Computed values

Calculations on wurtzite Al0.75Sc0.25N doped with Zr (6.25% of cation sites), charge-compensated by cation vacancies (2.08% of cation sites) ((0001)-oriented film at -1% biaxial strain, single Al32Sc12Zr3N48 special quasirandom structure, monodomain) with r2SCAN+rVV10 (remark: not checked against measurements) yield a piezoelectric stress coefficient e33 of 2.51 C/m2, a piezoelectric stress coefficient e31 of -0.70 C/m2, a piezoelectric stress coefficient e15 of -0.29 C/m2 and an effective e31 of a clamped film of -2.09 C/m2.

With DD-PBE0, we obtain for V_O in amorphous In-Ga-Zn-O (In:Ga:Zn = 4:1:1 at. ratio) (174-atom model no. 3) (remark: a learned potential made the glass; not checked against measurements) a migration energy for long-range transport measured from the global-minimum site, charge state +2 of 1.01 eV.

With rev-vdW-DF2, we obtain for the reaction cyclo[CH2CH2CH2CHCH]* → cyclo[CH2CH2CHCHCH]* + H* on Al-terminated Al3Ta(110) (remark: this method missed its lab check) an Ea from the adsorbed reactant of 1.09 eV and an ETS relative to the gas-phase reactant of 0.48 eV.

With r²SCAN, we obtain for zirconium diboride (ZrB2) (P6/mmm) (AlB2-type crystal, [0001] shear loading on (11-20), cell otherwise free to relax) a lowest Christoffel eigenvalue ρv² over all propagation directions at 14% shear strain of 128.8 GPa and a lowest Christoffel eigenvalue ρv² over all propagation directions at 21% shear strain of 88.6 GPa.

With PBEsol on HSE06 geometries, we obtain for the complex formed by a C atom occupying a Si lattice site and a N vacancy defect in beta-silicon nitride (charge 0, spin 1/2, on the N site with 3 Si at a mean 1.73 Å, about Cs symmetry, nucleus: N with 1 C at 1.45 Å and 2 Si at 1.76 Å, 1.45 Å from the atom with the most spin) (remark: the sign means little, as η is near 1) a ¹⁴N NQCC of -2.93 MHz.

Calculations on the ligand transfer Cl* + Hacac → acac* + HCl, which hands acac to a top Mg atom (originally bonded to 5 Cl) on MgCl2(10-14) (1.56 nm² cell) with r2SCAN+rVV10 yield a d(O–Mg) of the new bond in the product of 2.13 Å.

Calculations on a surface Hf atom (bonded to 6 O; 1.3 Å below the surface's top heavy atom; one of 2 alike) of bare a-HfO2 with r2SCAN+rVV10 (remark: one small patch, and a learned potential made the glass) yield a distance from Hf to its nearest bonded O neighbour of 1.97 Å and a Hf-O bond length (max) of 2.28 Å.

Calculations on Ag adatom on a free-standing graphene sheet with a C monovacancy edged by 3 N dopants, one on each rim site (at its adsorption site) with r2SCAN+rVV10 (remark: this method missed its lab check) yield a perpendicular distance from the mid-plane of the sheet of 1.80 Å.

Calculations on methanesulfonic acid adsorbed on clean W(110) (1.13 nm² of surface per supercell) with r2SCAN+rVV10 (remark: a lower, reacted state exists) yield a closest O···W contact, O of the molecule to W of the surface of 2.15 Å, a maximum relative elongation of the molecule's O–H bonds on adsorption of 7 % and a net Bader charge of the adsorbed molecule of -0.16 e.

With HSE, we obtain for a substitutional Cu dopant in carbon (C) (Fd-3m) (most favourable atomic arrangement for each defect charge) a change in defect formation energy at -1.5% volumetric strain under hydrostatic deformation, charge state 0 of 395 meV, a change in defect formation energy at +1.5% volumetric strain under hydrostatic deformation, charge state 0 of -386 meV, a change in defect formation energy at -2% biaxial strain in the (001) plane, most favorable orientation, charge state 0 of 914 meV, a change in defect formation energy at +2% biaxial strain in the (001) plane, most favorable orientation, charge state 0 of -916 meV, a formation enthalpy change of the defect in charge state 0 with uniaxial loading along [110] to -1% strain, preferred orientation of 225 meV and a formation enthalpy change of the defect in charge state 0 with uniaxial loading along [110] to +1% strain, preferred orientation of -228 meV.

Calculations on an O atom (bonded to 1 In, 1 Ga and 2 Zn; 2.89 Å from the defect) at interstitial H (charge +1; as a hydroxyl; nearest metals In at 2.5 Å, Ga at 2.6 Å, Ga at 2.7 Å, Zn at 2.7 Å and In at 3.0 Å) in am-InGaZnO4 with r²SCAN (remark: not checked against measurements; a learned potential made the glass; without the cell's charged background, about 0.2 eV higher per unit of positive charge; with the core hole its sign may differ) yield an initial-state ΔBE(O 1s) vs. the O mean in the defect-free film of -0.10 eV and a defect-induced initial-state shift in the O 1s binding energy of the same atom of 0.07 eV.

Calculations on an In atom (bonded to 5 O at 2.08 to 2.19 Å) in amorphous In-Zn mixed oxide with a molar In-to-Zn ratio of 1:3 (melt-quench model no. 1, without defects) with HSE06 on r2SCAN geometries (remark: such values missed their lab check, which had only other elements; a learned potential made the glass) yield a ¹¹⁵In quadrupolar coupling constant C_Q of 240 MHz.

Calculations on a Ga atom (bonded to 4 O at 1.83 to 1.92 Å) (the lower in coupling of 2 such) in amorphous Ga-Zn mixed oxide with a molar Ga-to-Zn ratio of 1:1 (melt-quench model no. 2, without defects) with r²SCAN (remark: such values missed their lab check; a learned potential made the glass) yield a ⁷¹Ga quadrupolar coupling constant C_Q of -7.3 MHz and a quadrupolar asymmetry of 0.68.

With HISS, we obtain for F on O's site in amorphous In2O3 (at an O site originally bonded to In at 2.13 Å, In at 2.14 Å, In at 2.31 Å, In at 2.34 Å) (remark: a learned potential made the glass; not checked against measurements; one site in one model; the ion has left its site, so it's more like an interstitial near a neutral vacancy) an E_CBM - E(+/-) of -0.21 eV.

With transition-state theory on PBEsol with r2SCAN+rVV10's prefactor, we obtain for a single Ag adatom on 1L-WSe2 (remark: the same calculation in r2SCAN+rVV10 missed its lab check on barriers; only a scale, as the barrier is under 3 kT) a hop frequency per pathway in the easiest direction at 25 °C of 4.6e+10 s⁻¹, a hop frequency per pathway in the easiest direction at 100 °C of 8.2e+10 s⁻¹, a hop frequency per pathway in the easiest direction at 250 °C of 1.6e+11 s⁻¹ and a hop frequency per pathway in the easiest direction at 400 °C of 2.4e+11 s⁻¹.

With ωB97X-D3(BJ), we obtain for gaseous ScH2(NH2)⁻ (doublet, anion of: amidodihydridoscandium) a ZPE of 0.843 eV, a lowest harmonic vibrational frequency of 118 cm⁻¹ and a highest harmonic frequency of 3626 cm⁻¹.

Calculations on a Si atom (bonded to 2 O at 1.66 to 1.73 Å and 3 Mo at 2.38 to 2.97 Å; 2.0 Å into the amorphous SiO2 from the electrode's outer plane) in a stack of Mo(110)/a-SiO2/Mo(110) MIM structure with 1.8 added oxygen atoms per nm² with LAK ΔSCF on r2SCAN geometries (remark: atoms' shifts narrowly missed their lab check; one small model of the interface; the stack has a lower, rebuilt form; the shift's zero is unsure by a few tenths of an eV; the frozen core made Si's shifts 12% too large in test molecules) yield a core-level shift (CLS) of Si 2p from its mean binding energy in amorphous SiO2 between 3 and 5.5 Å from the metal of -2.97 eV.

With rev-vdW-DF2//r2SCAN+rVV10, we obtain for the etch step (*Si)2SiF2 + HCl(g) → (*Si)SiClF2 + *SiH (HCl breaking the Si-Si back bond; once the site has reacted with 1 F2) on F-covered Si(111) with one adatom bound to each topmost Si (simulation box with 1.15 nm² in-plane area) (remark: not checked against measurements; an adsorbed atom starts beneath the surface; other bonds change too) a reaction energy from separated reactants to product of -0.55 eV.

Calculations on loss of one H atom from adsorbed CHOH to the surface, forming HCO* and H*, on Al-terminated RuAl(100) with rev-vdW-DF2 (remark: this method missed its lab check) yield an Ea from the adsorbed reactant of 0.62 eV.

With r²SCAN, we obtain for NiAl (Pm-3m) (remark: not checked against measurements) an unbound Schottky defect formation energy per f.u. of 2.48 eV, a formation energy of a well-separated antisite pair of 2.86 eV, a formation energy of an Ni Frenkel pair (isolated vacancy and interstitial) of 4.73 eV and a formation energy of an Al Frenkel pair (isolated vacancy and interstitial) of 7.73 eV.

With ωB97M-V//PBE0-D3(BJ), we obtain for the gas-phase reaction BiMe2(NEtMe) → BiMe2 + NEtMe (remark: not checked against measurements) a reaction enthalpy for bond cleavage at 298 K of 173.4 kJ/mol, a reaction Gibbs free energy at 298 K and 1 bar of 115 kJ/mol, a reaction Gibbs free energy at 500 K and 1 bar of 76 kJ/mol and a reaction Gibbs free energy at 700 K and 1 bar of 38 kJ/mol.

With r2SCAN+rVV10, we obtain for the reaction N-H* + Si3H8 → N-SiH2(SiH3)* + SiH4 on amorphous Si2N2O (1.7 NH2/nm², 3.4 OH/nm², 3.4 NH/nm²) (1.18 nm² of surface per supercell) (remark: not checked against measurements; its edge-sharing tetrahedra may be unusually reactive; one patch of a glass that a learned potential made; the slab has a lower form) a reaction energy before product desorption, relative to the separated reactants of -0.72 eV, a reaction energy from the separated reactants to the separated products of -0.46 eV and a desorption energy of the gaseous by-product of 0.27 eV.

Calculations on tungsten-doped In2O3 (Ia-3) with [W_In] = 1.9×10²¹ cm⁻³ (6.25% of that sublattice) (neutral dopant in a periodic supercell, site coordinated by 6 O, undoped r2SCAN lattice parameters, site symmetry 2, without SOC) with LAK on r2SCAN geometries (remark: not checked against measurements; another form is close in energy, and other methods may prefer it) yield a mean energy of the lowest majority-spin W d level in the conduction band (above the valence band edge) of 2.83 eV, a bottom of the lowest majority-spin W d level in the conduction band (above the valence band edge) of 2.65 eV, a top of the lowest majority-spin W d level in the conduction band (above the valence band edge) of 3.07 eV, a fractional occupation of the lowest-energy majority-spin W d level in the CB of 100 % and a share on W of the lowest majority-spin W d level in the conduction band of 70 %.

Calculations on the gas-phase reaction Si(NHMe)(NMe2)3 → Si(NMe2)3 + NHMe with a collision-limit estimate on CCSD(T)//PBE0-D3(BJ) (remark: not checked against measurements) yield a maximum possible log10 k∞ at 200 °C, k∞ in s⁻¹ of -28.0, a maximum possible log10 k∞ at 300 °C, k∞ in s⁻¹ of -19.6 and a maximum possible log10 k∞ at 400 °C, k∞ in s⁻¹ of -13.8.